Simulation summary

Formula	Method	Remark	Thermodynamic threshold (T = 0 K) [eV]
gas-phase dissociative electron attachment e⁻ + IrCp(CO)(NH3) → Ir(CO)(NH3) + Cp⁻	ωB97M-V//ωB97X-D3(BJ)	not checked against measurements	1.15